Simulation summary

| Formula | Space group | System | Functional | Remark | Result |
|---|---|---|---|---|---|
| 8-cation-layer α-Al2O3(01-12) slab (corundum, R-3c) in vacuum | - | hkl in the 4.8 × 4.8 × 13.0 Å cell setting, O → 2 Cl substitution at a coverage of 1 per 24 Å² on each surface | r2SCAN+rVV10 | not checked against measurements | interlayer relaxation between cation layers 1 and 2 relative to the bulk (numbered from the surface, averaged over both faces) 32.8 %; interlayer relaxation between cation layers 2 and 3 relative to the bulk (numbered from the surface, averaged over both faces) -1.5 %; interlayer relaxation between cation layers 3 and 4 relative to the bulk (numbered from the surface, averaged over both faces) 0.5 %; interlayer relaxation between cation layers 4 and 5 relative to the bulk (numbered from the surface, averaged over both faces) -0.3 % |
| hydroxylated hexagonal (wurtzite) ZnO(10-10) with terminal OH at 3.0, bridging OH at 3.0 and H2O at 3.0 per nm² | - | Hf atom (in C9H24HfN3; bonded to 3 N, and to 2 O of the surface) of the adsorbed product of the step O-H* + Hf(NEtMe)4 → O-Hf(NEtMe)3* + HNEtMe, surface coverage 0.75 nm⁻² | HSE06 ΔSCF on r2SCAN+rVV10 geometries | not checked against measurements; the product may have lower forms; less sure for a transition metal in a compound | Hf 4f7/2 binding energy shift relative to Hf bonded to 4 N in gas-phase Hf(NEtMe)4 -0.19 eV |
| wet-chemical oxidation of the In-P bond in InP (In(OH)2(H2O)-PH2 cluster) by aqueous H2O2 containing H3O⁺ | - | 3 additional explicit water molecules, 1 M preassociated etchant, stepwise oxidation | B3LYP-D4/C-PCM | this method missed its lab check; the metal has fewer neighbors than in many solids, so may react far more easily than its film; the metal may hold too few waters; ωB97M-V's barriers on metals are below measured ones | Gibbs free energy increase at 25 °C between the two points that define the ωB97M-V barrier 79.8 kJ/mol |
| Pca2₁ Hf0.5Zr0.5O2 with 6.25% Sc on cation sites and 3.12% H on anion sites | - | zero external stress, one Hf15Zr15Sc2O62H2 SQS supercell, one domain, index 1 for the long axis and 3 for the polar axis, pointing along P relative to fluorite | DFT-LDA | not checked against measurements | 33 component of the piezoelectric stress tensor e -1.47 C/m2; 31 component of the piezoelectric stress tensor e -1.10 C/m2; 32 component of the piezoelectric stress tensor e -1.45 C/m2; 15 component of the piezoelectric stress tensor e -0.16 C/m2; 24 component of the piezoelectric stress tensor e 0.66 C/m2 |
| tetragonal iridium dioxide | No. 136 | rutile structure, shear on the (010) plane in the [001] direction, remaining stresses relaxed to zero | r2SCAN meta-GGA | run without spin, though a magnetic state lies lower at the highest stress | energy increase ΔE relative to the unsheared crystal at 1.4% shear strain 0.8 meV per atom; energy increase ΔE relative to the unsheared crystal at 3.5% shear strain 4.8 meV per atom; energy increase ΔE relative to the unsheared crystal at 7% shear strain 19.1 meV per atom; energy increase ΔE relative to the unsheared crystal at 10.5% shear strain 43.0 meV per atom; energy increase ΔE relative to the unsheared crystal at 14% shear strain 76.6 meV per atom; energy increase ΔE relative to the unsheared crystal at 17.5% shear strain 119.9 meV per atom |
| single iron adatom at a close-packed step of Ir(100) | - | - | RPBE | the same calculation in r2SCAN+rVV10 missed its lab check on barriers | migration barrier on the upper terrace, by hopping 0.913 eV; ledge diffusion barrier, hopping at the foot of the step 0.735 eV; interlayer hopping barrier Ea, upper step edge → lower terrace 1.141 eV; EES (hopping), descent saddle relative to terrace saddle 0.299 eV; Ea for step descent by exchange (initial state at the upper step edge) 1.478 eV; ES barrier for descent by exchange, E_saddle(step) − E_saddle(terrace) 0.636 eV |
| a 3-atom Ru cluster on Mo(110), with half a layer of O in threefold hollows (2×1) | - | lowest form found, including any reaction with the surface | r2SCAN+rVV10 | this method missed its lab check; may include a change of the surface itself; it reacts with the surface, and a lower structure may well be missing | average adatom–adatom binding energy per atom of the cluster, isolated-adatom reference (positive = attractive) 0.33 eV |
| reaction Ti(CH3)Cl3* + Si* → Ti(CH3)Cl2* + SiCl* on Si/Ti-terminated C54-TiSi2(131) (axes a < b < c) | - | - | optB88-vdW//rev-vdW-DF2 | this method puts whole depositions too far uphill | ΔE_rxn (species adsorbed separately) 0.11 eV |
| 4H-carborundum | - | C_i-Sc_Si pair, cubic-like Si lattice site (k), N↑ − N↓ = 1 at charge 0 and 0 at charge -1 (moments in μB), local-minimum but not lowest-energy structure at charge -1 | HISS | such values missed their lab check | vertical photoluminescence energy for electron capture at charge 0 0.69 eV; vertical defect-to-conduction-band transition energy, initial charge -1 1.96 eV; photon energy of vertical emission on hole capture at charge -1, if radiative 1.72 eV; vertical photoionization energy for hole emission from charge state 0 2.99 eV |
| P21/c-phase Hf0.5Zr0.5O2 with 3.12% of the cation sites taken by La and 1.56% of the anion sites taken by H | - | zero stress, one Zr16Hf15LaO63H special quasirandom structure (SQS) | HSE06 on r2SCAN+rVV10 geometries | not checked against measurements | computed bandgap energy (counting any defect levels) 5.38 eV |
| thermal ALD of Mo5Si3 on Si-terminated Mo5Si3(110) from Mo(CO)6, then SiH3N(CH3)2 | - | doses: 10 Pa for 2 s then 100 Pa for 10 s, with 5 s purges | a mean-field microkinetic model on rev-vdW-DF2 (worse than guessing on published processes) | this model missed its lab check; growth from the precursor alone may be false; the model has no sink for the precursor's carbon, so any that stays limits growth; saturation is unsure, as dense layers rebuild the surface; no growth of Mo5Si3, with solid C favoured; that may be false, as this functional puts deposition too far uphill | net growth per cycle (GPC) of Mo at 100 °C 0.00 atoms/nm²; net growth per cycle (GPC) of Si at 100 °C 0.0056 atoms/nm²; net growth per cycle (GPC) of Mo at 200 °C 0.00 atoms/nm²; net growth per cycle (GPC) of Si at 200 °C 0.00 atoms/nm²; net growth per cycle (GPC) of Mo at 300 °C 0.00 atoms/nm²; net growth per cycle (GPC) of Si at 300 °C 0.00 atoms/nm² |
| MgO | Fm-3m | N on O's site, charge +4, Cs symmetry, local vibrational mode: the 3rd highest of 4, mainly a stretch of Mg-N | RPBE at r2SCAN's lattice | its lab check passed, but had no case like this; may lie within the host's longitudinal optical band | harmonic wavenumber 730 cm-1 |
| amorphous gallium zinc oxide with an atomic Ga:Zn ratio of 1:5 | - | O atom (of those within 4 Å) whose 1s level changes most at an O vacancy (charge 0) | r2SCAN with a full core hole | such values missed their lab check; a learned potential made the glass; some sites include a lasting rearrangement of the glass | arithmetic mean of the oxygen K-edge onsets of 28 sites (defined at 0.25 Mb, 1 eV spectral broadening, energy axis calibrated with the measured ZnO peak) 531.90 eV; minimum O K-edge absorption onset over 28 sites (cross-section threshold 0.25 Mb, 1 eV broadening, calibrated to the measured ZnO peak) 531.16 eV; maximum O K-edge absorption onset over 28 sites (cross-section threshold 0.25 Mb, 1 eV broadening, calibrated to the measured ZnO peak) 532.68 eV; spread (1 s.d.) of the X-ray absorption onset at the oxygen K edge among 28 sites 0.38 eV; O K-edge absorption onset averaged over the 8 sites bonded to 1 Ga and 2 Zn (0.25 Mb threshold, 1 eV broadening, calibrated to the measured ZnO peak) 531.86 eV; O K-edge absorption onset averaged over the 6 sites bonded to 1 Ga and 3 Zn (0.25 Mb threshold, 1 eV broadening, calibrated to the measured ZnO peak) 532.26 eV |
| (0001)-oriented crystalline SiO2 (α-quartz) with 9.7 geminal surface hydroxyls per nm² | - | F atom (bonded to Ti; accepting an H bond from O; one of 4 alike) of intact adsorbed TiF4, surface coverage 0.70 nm⁻² | HSE06 ΔSCF on r2SCAN+rVV10 geometries | its lab check passed, but had no case like this | F 1s BE (vs. E_vac of the adsorbate-free surface, one-point calibration to experiment) 690.24 eV |
| 2H-tungsten(IV) selenide | No. 194 | H_i-Mo_W pair, 2H polytype, at the measured lattice, charge +1, Cs symmetry, local vibrational mode: the highest of 3 found about its light atoms | HSE06 hybrid DFT | - | harmonic wavenumber 1368 cm-1 |
| layered hexagonal (held flat) AlN with Li on 16.7% of the cation sites and Ta on 16.7% of the cation sites | - | stress-free, one quasi-random Al32Li8Ta8N48 cell | DFT-LDA | not checked against measurements | unit-cell edge length a 3.345 Å; lattice parameter c 4.206 Å |